{"compound": "2×1-reconstructed clean Ge(001)", "system": "neutral Te atom on Ge's site, 1.28 nm² simulation cell", "method": "r2SCAN+rVV10", "average bond distance ⟨r⟩ to the surrounding host atoms for Te in the second atomic plane [angstrom]": 2.73, "average length of the Te–host bonds in the third atomic layer, directly beneath a dimer row [angstrom]": 2.71, "mean nearest-neighbour Te–host distance in the fourth atomic layer, between dimer rows [angstrom]": 2.74, "average Te–host bond length for Te in the sixth atomic layer [angstrom]": 2.72, "mean Te–host bond length in the ninth atomic layer [angstrom]": 2.73}
{"compound": "clean Si(001)-(2×1) surface with P as the topmost atomic layer", "system": "neutral Te atom on Si's site, 2.36 nm² simulation cell", "method": "r2SCAN+rVV10", "remark": "includes a rearrangement of the surface", "mean nearest-neighbour Te–host distance in the fourth atomic layer, between dimer rows [angstrom]": 2.63}
{"compound": "bare GaAs(111)A-(2×2)", "system": "neutral Te atom on As's site, 1.66 nm² simulation cell", "method": "r2SCAN+rVV10", "mean length of the Te atom's bonds to the host (in the second atomic layer (a fourfold site)) [Å]": 2.75, "mean length of the Te atom's bonds to the host (in the second atomic layer (a threefold site)) [Å]": 2.65, "average Te–host bond length in the fourth layer [angstrom]": 2.70, "average Te–host bond length for Te in the sixth atomic layer [angstrom]": 2.68}
{"compound": "clean AlAs(110)", "system": "neutral Te atom on As's site, 1.36 nm² cell", "method": "r2SCAN+rVV10", "bond-averaged d(Te–host) for Te in the surface atomic layer [angstrom]": 2.66, "average bond distance ⟨r⟩ to the surrounding host atoms for Te in the second atomic plane [angstrom]": 2.69, "mean Te–host bond length with Te two atomic layers below the topmost layer [angstrom]": 2.70, "average Te–host bond length in the fourth layer [angstrom]": 2.69, "average Te–host bond length for Te in the sixth atomic layer [angstrom]": 2.68}